First-principles data

r2SCAN+rVV10 run on AlGa₂N₃ (P6₃mc) (remark: doubtful: it includes the strain energy of another functional's geometry) finished: formation energy = -1.07 eV per atom
DFT (PBE) run on ordered W₀.₅Mo₀.₅O₃ (P2₁/m), P21/m site ordering, fraction of unlike pairs = 33% (remark: doubtful: it includes the strain energy of another functional's geometry) finished: formation energy = -1.98 eV per atom
PBE+D3(BJ) run on InLiNF (R3m) finished: formation energy = -1.15 eV per atom
PET-OMat-S (machine-learned potential) run on KYAu2Al2 (Cm) finished: formation energy = -0.36 eV per atom